At the hybrid DFT (HSE06) level, the N_O–N_O pair in baddeleyite-type HfO2 (O sites: CN = 4 to Hf, d_avg = 2.20 Å, and CN = 4 to Hf, d_avg = 2.20 Å, M = 1 μB (q = -1), 0 μB (q = -2), metastable at q = -2) (remark: one charge is never the lowest (negative U); the pair isn't bound at some charges; such barriers missed their lab check, and real ones can be far lower) shows a classical capture barrier from the configuration-coordinate curves (electron capture at charge -1) of 1.24 eV and a Marcus capture barrier (electron capture at charge -1) of 1.60 eV. At the HISS level, the P_C–As_Si pair in 4H-SiC (h site of C, k site of Si, net magnetization 0 μB in the +2 charge state and 1 μB in the +1 charge state, +2 charge state in a metastable structure) (remark: the same atoms are lower as another defect; one charge is never the lowest (negative U); the pair isn't bound at some charges; such barriers missed their lab check, and real ones can be far lower) shows a classical capture barrier from the configuration-coordinate curves (hole capture at charge +1) of 1.90 eV. According to HISS, the Va_Ga–S_O pair in β-Ga2O3 [C2/m] (Ga site with 4 O neighbours at a mean 1.84 Å and O site with 3 Ga neighbours at a mean 1.87 Å, magnetic moment 0 μ_B at q = +1 and 1 μ_B at q = 0) (remark: one charge is never the lowest (negative U); the same atoms are lower as another defect; a lower electronic state was found; it has rearranged away from the named sites; from an extrapolated curve; such barriers missed their lab check, and real ones can be far lower) has a classical capture barrier from the configuration-coordinate curves (electron capture at charge +1) of 0.59 eV and a Marcus capture barrier (electron capture at charge +1) of 0.38 eV. At the DFT (r2SCAN) level, the point defect Te_O in α-Al2O3 [R-3c] (total magnetic moment 1 μB for q = +3 and 0 μB for q = +2, metastable configuration at q = +3) (remark: one charge is never the lowest (negative U); such barriers missed their lab check, and real ones can be far lower) shows a classical capture barrier from the configuration-coordinate curves (hole capture at charge +2) of 0.02 eV and a Marcus capture barrier (hole capture at charge +2) of 0.01 eV. According to HISS, the point defect Al_i in w-AlN (total magnetic moment 1 μB for q = 0 and 0 μB for q = -1, metastable configuration at q = 0) (remark: such barriers missed their lab check, and real ones can be far lower) has a classical capture barrier from the configuration-coordinate curves (electron capture at charge 0) of 0.00 eV and a Marcus capture barrier (electron capture at charge 0) of 0.00 eV. At the DD-r2SCAN level, the Ti_Si–C_Si pair in beta-Si3N4 [P63/m] (total magnetic moment 0 μB for q = 0 and 1 μB for q = -1, metastable configuration at q = -1) (remark: such barriers missed their lab check, and real ones can be far lower) shows a classical capture barrier from the configuration-coordinate curves (electron capture at charge 0) of 1.80 eV and a Marcus capture barrier (electron capture at charge 0) of 1.51 eV. At the DD-r2SCAN level, Ca on In's site in bixbyite In2O3 [Ia-3] (on the In site with 6 O neighbours at a mean 2.18 Å, net spin 1 μB at charge 0 and 0 μB at charge -1) (remark: the same atoms are lower as another defect; the host also self-traps holes; from an extrapolated curve; such barriers missed their lab check, and real ones can be far lower) shows a classical capture barrier from the configuration-coordinate curves (hole capture at charge -1) of 0.01 eV and a Marcus capture barrier (hole capture at charge -1) of 0.00 eV. At the DFT (r2SCAN) level, Ti on Hf's site in HfZrO4 [Pc] (net spin 0 μB at charge 0 and 1 μB at charge -1) (remark: the host also self-traps holes; such barriers missed their lab check, and real ones can be far lower) shows a classical capture barrier from the configuration-coordinate curves (hole capture at charge -1) of 1.86 eV and a Marcus capture barrier (hole capture at charge -1) of 1.53 eV. According to DFT (r2SCAN), the Va_O–Ge_Si pair in quartz (SiO2) [P3221] (total magnetic moment 1 μB for q = +1 and 0 μB for q = 0, metastable configuration at q = 0) (remark: one charge is never the lowest (negative U); such barriers missed their lab check, and real ones can be far lower) has a classical capture barrier from the configuration-coordinate curves (electron capture at charge +1) of 1.13 eV, a Marcus capture barrier (electron capture at charge +1) of 1.21 eV, a classical capture barrier from the configuration-coordinate curves (hole capture at charge 0) of 0.36 eV and a Marcus capture barrier (hole capture at charge 0) of 0.22 eV. At the DFT (r2SCAN) level, a rhenium-on-tin substitution in rutile tin dioxide [No. 136] (net magnetization 2 μB (q = +1), 3 μB (q = 0)) (remark: one charge would lose its carrier to a band; such barriers missed their lab check, and real ones can be far lower) shows a classical capture barrier from the configuration-coordinate curves (electron capture at charge +1) of 0.24 eV, a Marcus capture barrier (electron capture at charge +1) of 0.23 eV and a Marcus capture barrier (hole capture at charge 0) of 0.40 eV. At the HISS level, B on Ge's site in α-quartz GeO2 [P3121] (net spin 1 μB at charge 0 and 0 μB at charge -1) (remark: the carrier changes its orbital on the way; one vibration describes it poorly; such barriers missed their lab check, and real ones can be far lower) shows a classical capture barrier from the configuration-coordinate curves (electron capture at charge 0) of 1.11 eV and a Marcus capture barrier (electron capture at charge 0) of 0.56 eV. At the hybrid DFT (HSE06) level, interstitial N in BN [F-43m] (net spin 1 μB at charge 0 and 0 μB at charge -1) (remark: the carrier changes its orbital on the way; such barriers missed their lab check, and real ones can be far lower) shows a classical capture barrier from the configuration-coordinate curves (electron capture at charge 0) of 1.08 eV, a Marcus capture barrier (electron capture at charge 0) of 1.11 eV and a Marcus capture barrier (hole capture at charge -1) of 2.48 eV. At the DFT (r2SCAN) level, the point defect Va_Ti in tetragonal SrTiO3 [I4/mcm] (spin-polarized, total moment 1 μB at charge state -3 and 0 μB at charge state -4) (remark: one charge is never the lowest (negative U); one charge would lose its carrier to a band; depends on the cell's size; may include a distortion of the host itself; such barriers missed their lab check, and real ones can be far lower) shows a classical capture barrier from the configuration-coordinate curves (electron capture at charge -3) of 0.11 eV. According to hybrid DFT (HSE06), the point defect Mg_Ti in anatase TiO2 (spin-polarized, total moment 2 μB at charge state +2 and 1 μB at charge state +1) (remark: the same atoms are lower as another defect; the carrier changes its orbital on the way; from an extrapolated curve; such barriers missed their lab check, and real ones can be far lower) has a classical capture barrier from the configuration-coordinate curves (electron capture at charge +2) of 0.46 eV. At the DFT (r2SCAN) level, interstitial O in monoclinic ZrO2 [P21/c] (net spin 0 μB at charge 0 and 1 μB at charge -1) (remark: a lower electronic state was found; one charge is never the lowest (negative U); one vibration describes it poorly; from an extrapolated curve; such barriers missed their lab check, and real ones can be far lower) shows a classical capture barrier from the configuration-coordinate curves (electron capture at charge 0) of 0.14 eV and a Marcus capture barrier (electron capture at charge 0) of 0.03 eV. At the HISS level, Co on La's site in hexagonal La2O3 [P-3m1] (net spin 3 μB at charge -1 and 2 μB at charge -2, in a metastable form at charge -2) (remark: it has rearranged away from the named sites; the carrier changes its orbital on the way; a real capture probably passes through an excited state; one vibration describes it poorly; from an extrapolated curve; such barriers missed their lab check, and real ones can be far lower) shows a classical capture barrier from the configuration-coordinate curves (electron capture at charge -1) of 0.09 eV and a Marcus capture barrier (electron capture at charge -1) of 0.06 eV. At the DD-r2SCAN level, Li on C's site in C [Fd-3m] (net spin 1 μB at charge -2 and 0 μB at charge -3) (remark: an unsure charge correction; such barriers missed their lab check, and real ones can be far lower) shows a classical capture barrier from the configuration-coordinate curves (electron capture at charge -2) of 0.73 eV and a Marcus capture barrier (electron capture at charge -2) of 1.11 eV.